First-principles data

crystal; symmetry; system; theory; remark; surface energy [J/m2]
CaZnGe; P-62m; (10-10) facet, 6.0-Å-thick slab; HISS; doubtful: it includes the strain energy of another functional's geometry; 1.2
HfGeTe; P4/nmm; (100) surface, 9.6 Å film; hybrid DFT (HSE06); doubtful: it includes the strain energy of another functional's geometry; 1.3
SrAg2Bi2; P4/nmm; (100) facet, 4.7-Å-thick slab; DFT (PBEsol); -; 0.5
YScSb; P4/nmm; (100) facet, 10.7-Å-thick slab; DFT (LDA); doubtful: it includes the strain energy of another functional's geometry; 1.4